DFT results

Task: estimate the r2SCAN result for Ni2Pd2Pt in No. 71.
Answer: electronic density of states at the Fermi level N(E_F) 1.07 per eV per atom